DFT results

rev-vdW-DF2 gives the surface reaction CH$_2$CH_ads → CH$_2$C_ads + H_ads on single-crystal Ir(100) (remark: not checked against measurements) a reaction energy relative to isolated adsorbed species, without coadsorbate interactions of -0.22 eV. rev-vdW-DF2 predicts that the splitting of surface-bound SiH$_3$SiH$_2$ into surface-bound SiH$_3$ and SiH$_2$ on the Si-terminated (210) face of HfSi (b shortest, a longest) (remark: not checked against measurements; an adsorbate has partly split) has a reaction energy relative to isolated adsorbed species, without coadsorbate interactions of 0.18 eV. optB88-vdW//rev-vdW-DF2 gives N$_2$O* → N$_2$* + O* on ethylbenzene-precovered Ru(0001) (1.3 molecules/nm²) (1.59 nm² cell, PhEt: ethylbenzene) (remark: not checked against measurements) a reaction energy relative to isolated adsorbed species, without coadsorbate interactions of -2.75 eV. RPBE//rev-vdW-DF2 predicts that bond scission in adsorbed Si$_3$H$_8$ yielding SiH$_3$SiHSiH$_3$* + H* on the Ni/Si termination of NiSi(010) (Miller indices for b < a < c) (remark: not checked against measurements; an adsorbate has partly split; the surface itself rearranges) has a reaction energy relative to isolated adsorbed species, without coadsorbate interactions of -0.86 eV. optB88-vdW//rev-vdW-DF2 gives dissociation of adsorbed CF into C* and F* on Pt(111) (remark: not checked against measurements) a reaction energy relative to isolated adsorbed species, without coadsorbate interactions of 1.11 eV. HSE06-D3(BJ)//r2SCAN+rVV10 with a ωB97M-V cluster correction predicts that the etch step (*Si)(*SiF)2SiF + F2(g) → (*Si)(*SiF)SiF2 + *SiF2 (F2 breaking the Si-Si chain bond) on Si(110), with one F on each top Si atom (1.25 nm² cell) (remark: not checked against measurements; the molecule's second half may instead land elsewhere or escape) has an E(product) − E(separated reactants) of -7.06 eV. rev-vdW-DF2 gives the elementary step CHCHCHCHCHC* → CHCCHCHCHC* + H* at the Al/Ru-terminated (110) surface of RuAl (remark: not checked against measurements) a reaction energy relative to isolated adsorbed species, without coadsorbate interactions of -0.54 eV. rev-vdW-DF2//r2SCAN+rVV10 gives the reaction O-AlMeCl* + NH2 → O-AlCl(CH2)* + NH3 (hydrogen abstraction by a radical; following O-H* + AlMe2Cl → O-AlMeCl* + CH4; the grafted Al is bonded to one O and one OH of the surface) on hydroxylated α-cristobalite SiO$_2$(101) (single silanols, 4.9 OH/nm²) (A$_{cell}$ = 1.63 nm²) (remark: not checked against measurements) a reaction energy with reactants and products at infinite separation of -0.36 eV, a ΔE$_{rxn}$ from separated reactants to products still adsorbed on the surface of -0.47 eV and an E$_{des}$ of the gas-phase product of 0.10 eV. rev-vdW-DF2 predicts that the reaction Al(N(CH3)2)2* → Al(N(CH3)2)* + N(CH3)2* on Al/Rh-terminated RhAl(110) precovered with 11.9 Al per nm² (slab cell with a surface area of 1.01 nm²) (remark: this method puts whole depositions too far uphill) has a reaction energy relative to isolated adsorbed species, without coadsorbate interactions of -0.30 eV. RPBE//rev-vdW-DF2 gives the elementary step SiI$_3$OCH(CH$_3$)$_2$* → SiI$_2$OCH(CH$_3$)$_2$* + I* at the Si/Ti-terminated (0001) surface of Ti$_5$Si$_3$ (remark: not checked against measurements; the program warned about an electronic state; an adsorbate has partly split) a reaction energy relative to isolated adsorbed species, without coadsorbate interactions of -2.24 eV. r2SCAN+rVV10//rev-vdW-DF2 gives dissociation of adsorbed AlHF$_2$ into AlF$_2$* and H* on Al-terminated NiAl(100) (remark: this method puts whole depositions too far uphill) a reaction energy relative to isolated adsorbed species, without coadsorbate interactions of 0.10 eV. optB88-vdW//rev-vdW-DF2 gives the reaction Si2H6* + Cl* → SiH3SiH2* + HCl* on Si-terminated IrSi(011) (axes b < a < c) precovered with 8.9 Cl per nm² (1.57 nm² cell) (remark: not checked against measurements) a reaction energy relative to isolated adsorbed species, without coadsorbate interactions of -0.51 eV. rev-vdW-DF2 gives the reaction N2O* → N2* + O* on Rh(111) precovered with 3.0 CH2CHCH2 per nm² (1.01 nm² cell) (remark: not checked against measurements) a reaction energy relative to isolated adsorbed species, without coadsorbate interactions of -2.34 eV. RPBE//rev-vdW-DF2 gives the reaction of adsorbed WCl$_6$ with adsorbed BH$_2$ to form adsorbed WCl$_5$ and BH$_2$Cl on W(110) (remark: this method puts whole depositions too far uphill) a reaction energy relative to isolated adsorbed species, without coadsorbate interactions of -2.48 eV. r2SCAN+rVV10//rev-vdW-DF2 gives the cyclo[CH(SiH)CHCHCHCH]* → cyclo[CH(Si)CHCHCHCH]* + H* step on tetragonal MoSi$_2$(110) (Mo/Si termination) (remark: not checked against measurements) a reaction energy relative to isolated adsorbed species, without coadsorbate interactions of 0.40 eV. HSE06-D3(BJ)//r2SCAN+rVV10 gives the reaction InMe3 → InMe2* + Me* (dissociative adsorption) on bare Ge(100), with buckled dimers (p(2×2)) (1.28 nm² cell) (remark: not checked against measurements) an energy of the product relative to the separated reactants of -2.52 eV and a reaction energy relative to the separated reactants, product at the best site found of -2.54 eV. optB88-vdW//rev-vdW-DF2 predicts that the reaction Mo(NH3)(CO)4* → Mo(NH2)(CO)4* + H* on Mo/N-terminated β-Mo2N(001) (remark: this method puts whole depositions too far uphill; a ligand is bound by another atom than usual) has a reaction energy relative to isolated adsorbed species, without coadsorbate interactions of -0.56 eV. RPBE//r2SCAN+rVV10 gives the ligand transfer F* + SiBr4 → Br* + SiFBr3, which hands Br to a top Hf atom (originally bonded to 6 F) on (100) facet of HfF$_4$ (1.52 nm² slab cell) (remark: not checked against measurements; the product has a lower form) a ΔE (separated reactants → separated products) of 0.38 eV and a desorption energy of the volatile product of -0.31 eV. r2SCAN+rVV10//rev-vdW-DF2 gives the cyclo[CH(SiCl)CHCHCHCH](a) → cyclo[CH(Si)CHCHCHCH](a) + Cl(a) step on a Mo$_5$Si$_3$(110) slab with Si termination (remark: not checked against measurements) a reaction energy relative to isolated adsorbed species, without coadsorbate interactions of -0.25 eV. rev-vdW-DF2 gives the reaction SiH3SiH* → SiH3* + SiH* on Sc/Si-terminated ScSi(010) (axes c < a < b) (remark: not checked against measurements) a reaction energy relative to isolated adsorbed species, without coadsorbate interactions of -0.36 eV. r2SCAN+rVV10//rev-vdW-DF2 gives the reaction Si3H8* → SiH3SiH2SiH2* + H* on Si-terminated Mo3Si(110) precovered with 8.9 Cl per nm² (1.35 nm² cell) (remark: not checked against measurements; the surface itself rearranges; the layer rearranges into a higher form than its reference, and a lower one may exist; an adsorbed state may be short-lived) a reaction energy relative to isolated adsorbed species, without coadsorbate interactions of 0.26 eV. r2SCAN+rVV10//rev-vdW-DF2 gives Si(CH$_3$)$_3$(ads) → Si(CH$_3$)$_2$(ads) + CH$_3$(ads) on Co(0001) (remark: not checked against measurements) a reaction energy relative to isolated adsorbed species, without coadsorbate interactions of -0.07 eV. r2SCAN+rVV10//rev-vdW-DF2 predicts that the SiHCl$_3$* → SiHCl$_2$* + Cl* elementary reaction on Si-terminated MnP-type RhSi ((011) facet, axes b < a < c) with an Rh precoverage of 20.2 per nm² (slab cell with a surface area of 1.58 nm²) (remark: not checked against measurements; an adsorbed state may be short-lived; it may split as it lands) has a reaction energy relative to isolated adsorbed species, without coadsorbate interactions of -3.03 eV. RPBE//r2SCAN+rVV10 predicts that the etch step (*Si)CH3 + *Si-H → *Si-*Si + CH4(g) (CH4 leaving, with a neighbour's H; once the site has reacted with 2 H2) on H/4H-SiC(000$\bar{1}$) at a coverage of one H on every surface C site (A$_{cell}$ = 0.98 nm²) (remark: not checked against measurements; may include the relief of strain in an etched pit; on the hexagonally stacked one of this polytype's two terraces; other bonds change too) has a reaction energy to the adsorbed products, before desorption of -1.57 eV. RPBE//rev-vdW-DF2 predicts that the reaction Ti(NH2)Cp2* → Ti(NH2)(Cp)* + (Cp)* on N/Ti-terminated TiN(100) (remark: this method puts whole depositions too far uphill) has a reaction energy relative to isolated adsorbed species, without coadsorbate interactions of -0.25 eV. optB88-vdW//rev-vdW-DF2 predicts that the reaction SiH3CH3* → CH3* + SiH3* on Si-terminated PtSi(011) (axes b < a < c) precovered with 15.8 Si per nm² (slab cell with a surface area of 1.58 nm²) (remark: not checked against measurements; the surface itself rearranges; the layer rearranges into a lower form than its reference; the search may have missed a lower arrangement of the layer) has a reaction energy relative to isolated adsorbed species, without coadsorbate interactions of -1.51 eV. r2SCAN+rVV10 gives the reaction Zn-O + CH3OH → Zn-OCH3 + H-O of one molecule with one Zn-O bond in InGaZnO$_4$ in the amorphous state (local environment of one typical 2.01 Å bond: 4 O around the attacked Zn, 2 Zn and 2 In around the departing O, with angles of 107°, 118° and 127° to the bond at the latter) (remark: this method missed its lab check on reaction energies; a learned potential made the glass; other bonds change too; the search is unsure in glasses with a metal; the molecule falls apart with no barrier; includes a lasting rearrangement of the glass) a Δ$_r$E relative to the infinitely separated molecule and glass, negative if exoergic of 1.77 eV. RPBE//r2SCAN+rVV10 predicts that the ligand transfer F* + Ga(NMe2)3 → NMe2* + GaF(NMe2)2, which hands NMe2 to a top Zn atom (originally bonded to 4 F and 1 O) on fluorinated wurtzite ZnO(10$\bar{1}$0) with 11.9 F/nm² (1.34 nm² slab cell) (remark: not checked against measurements; its electronic state is in doubt; the path was followed in a higher electronic state; the surface is metastable, as it has a lower form) has a reaction energy to the adsorbed products, referenced to the separated reactants, excluding desorption of 0.83 eV and a desorption energy of the volatile product of -1.27 eV. r2SCAN+rVV10 gives the etch step *Al + *OH + HCl(g) → *Al-Cl + H2O(g) (HCl turning OH into H2O) on hydroxylated α-Al2O3(0001), with 5.1 terminal OH and 5.1 bridging OH per nm² (1.37 nm² cell) (remark: not checked against measurements) a ΔE$_{rxn}$ with reactants and products at infinite separation of -0.33 eV, an E(adsorbed products) − E(separated reactants) of -1.20 eV and a desorption energy E$_{des}$ of the volatile product of 0.87 eV. r2SCAN+rVV10//rev-vdW-DF2 gives the reaction Ni(CO)4* + O* → Ni(CO)3* + CO2* on Ni(111) (remark: this method puts whole depositions too far uphill) a reaction energy relative to isolated adsorbed species, without coadsorbate interactions of 0.09 eV. rev-vdW-DF2 predicts that the reaction Ni(CH3NC(CH3)NCH2)(Me-amd)* → Ni(Me-amd)* + CH3NC(CH3)NCH2* on Al-terminated Ni2Al3(10-11) (Me-amd: N,N'-dimethylacetamidinate) (remark: this method puts whole depositions too far uphill) has a reaction energy relative to isolated adsorbed species, without coadsorbate interactions of -0.69 eV. rev-vdW-DF2 on r2SCAN+rVV10 geometries gives the reaction Ta-O + HBr → Ta-Br + H-O of one molecule with one Ta-O bond in Ta$_2$O$_5$ in the amorphous state (lowest value found among bonds of this type) (remark: the same calculation in r2SCAN+rVV10 missed its lab check on reaction energies; a learned potential made the glass; the search is unsure in glasses with a metal; the attacked bond doesn't fully break) a Δ$_r$E relative to the infinitely separated molecule and glass, negative if exoergic of -0.19 eV.